Calculations on the Ta-Al-Cu compound TaAlCu4 (#216) with PBEsol yield a lowest optical phonon at the zone centre (negative if imaginary) of 66.09 cm⁻¹.
With PBEsol, we obtain for IrAgCu2Al4 (Cmm2) a volume of 14 Å³/atom.
With PET-OMat-S (machine-learned potential), we obtain for Ga2AlLa3Ca3Si3 (#5) a formation energy of -0.6 eV/atom.
With mBEEF, we obtain for strontium calcium bismuth oxide (SrCa4Bi2O2) (#25) a mean electron effective mass of 0.20 m_e.
Calculations on copper molybdenum bromide (Cu2MoBr6) (#148) (under biaxial strain of +2.4% in the (0001) plane) with r²SCAN+D3(BJ) yield a density of states within about 0.2 eV of the Fermi level of 0.614 states/eV per atom, a spin polarisation near the Fermi level of 98.84 %, a largest spin moment on one atom of 2.001 μB, an energy relative to the unstrained cell of 5.616 meV/atom and a mean in-plane stress, positive in tension of 1.325 GPa.
Calculations on cesium rubidium osmium oxide (CsRbOsO4) (#82) with HSE06 yield an elastic constant C33 of 18.20 GPa, an elastic constant C44 of 2.21 GPa, a Poisson's ratio (Hill average) of 0.388, a longitudinal speed of sound in a polycrystal of 2.177 km/s, a transverse speed of sound in a polycrystal of 0.931 km/s and an elastic Debye temperature of 103.4 K.
Calculations on Ga4HgSb4Te (#160) (uniaxial [11-20] strain of -1%) with PET-OMat-S (machine-learned potential) yield a volume of 31 Å³/atom.
With SOGGA, we obtain for ordered Cd0.4Zn0.6Te (#119) (under +3.6% shear between [100] and [001]) a calculated smallest direct gap of 0.898 eV. Measurements on Cd0.4Zn0.6Te (alloy, zinc blende, F-43m) find an optical gap of 1.7 eV (film, direct; thermally evaporated, annealed at 400 C in Ar, UV-VIS-NIR spectroscopy).
Calculations on Cd2PbSeTe2 (#8) (uniaxial [010] strain of -1.5%) with r2SCAN (remark: without LO-TO splitting) yield a highest zone-center phonon frequency of 181 cm-1.
Calculations on calcium cadmium zinc telluride (CaCd2ZnTe4) (#160) with HSE06 yield a calculated band gap of 1.6 eV.
Calculations on the Ti-Nb compound TiNb (#65) with HSE06 yield a calculated band gap of 0.0 eV.
With WC, we obtain for the Yb-Hg-Sn compound YbHgSn (#186) (remark: doubtful) a density of states within about 0.2 eV of the Fermi level of 0.820 states/eV per atom.
With MACE-MPA-0 (machine-learned potential), we obtain for yttrium lanthanum oxide (Y2La2O) (#123) a volume of 26 Å³/atom.
Calculations on the Zr-Au-Zn compound ZrAuZn2 (#225) with PBEsol yield a density of states within about 0.2 eV of the Fermi level of 0.503 states/eV per atom, a mean Fermi velocity of 4.428 10⁵ m/s, a shear modulus (Hill average) of 41.94 GPa, a Young's modulus (Hill average) of 114.1 GPa, an elastic constant C11 of 173.8 GPa and an elastic constant C12 of 116.8 GPa.
Calculations on barium silver aluminum silicide (BaAgAl2Si) (#44) with r2SCAN yield a density of states within about 0.2 eV of the Fermi level of 0.254 states/eV per atom.
With TM, we obtain for InTeS (#63) (external pressure of 1.5 GPa) a density of states within about 0.2 eV of the Fermi level of 0.217 states/eV per atom.
With PBEsol, we obtain for Ag2Te2Se (#12) (under +3.6% shear between [100] and [010]) a lowest optical phonon at the zone centre (negative if imaginary) of 45.45 cm⁻¹.
With HSE06, we obtain for Sn2GaAlZn4Ba2 (#38) a bulk modulus of 48 GPa.
With HSE06, we obtain for the Mg-Cu-Pb compound Mg3Cu2Pb (#123) a volume of 19 Å³/atom.
Calculations on hafnium tantalum niobium carbide (HfTaNbC3) (#156) ((11-20)-plane biaxial strain: +2.4%, cell clamped out of plane) with EV93 yield a density of states within about 0.2 eV of the Fermi level of 0.293 states/eV per atom.
With HSE12s, we obtain for barium hexafluoroplumbate(IV) (#148) a calculated band gap of 5.8 eV.
Calculations on HfSe2BrCl (P1) with HSE06+D3(BJ) yield a calculated band gap of 2.3 eV.
Calculations on the Ba-Pt-Zn compound BaPtZn (#194) (uniaxial ε_[11-20] = +2%, ε⊥ = 0) with r²SCAN+D3(BJ) yield a density of states within about 0.2 eV of the Fermi level of 0.411 states/eV per atom, an energy relative to the unstrained cell of 3.058 meV/atom and a uniaxial stress, positive in tension of 1.921 GPa.
With HSE06, we obtain for B2AsSb (#160) a calculated band gap of 1.2 eV.